- Ca3UO6 (R-3): HSE06 magnetic moment per atom 0.00 Bohr magnetons per atom
- Lu$_2$TiO$_5$ (Cmcm, orthorhombic): r2SCAN magnetic moment per atom 0.00 Bohr magnetons per atom
- RbLiNd2Mo4O16 (C2/c): r2SCAN (remark: 4f moments left out) magnetic moment per atom 0.00 Bohr magnetons per atom
- Ca$_2$Pd$_2$Sn (C2/c, monoclinic): r2SCAN magnetic moment per atom 0.00 Bohr magnetons per atom
- Cu8MnAl15O32 (C2/m): r²SCAN+U (remark: the magnetic order is undecided) magnetic moment per atom 0.07 Bohr magnetons per atom
- Mg$_2$PdCd$_2$ (I4/mmm, tetragonal): r2SCAN magnetic moment per atom 0.00 Bohr magnetons per atom
- Sr2HoIrO6 (C2/m): r2SCAN (remark: 4f moments left out) magnetic moment per atom 0.20 Bohr magnetons per atom
- NpSi$_2$ (I4$_1$/amd, tetragonal): r2SCAN magnetic moment per atom 0.00 Bohr magnetons per atom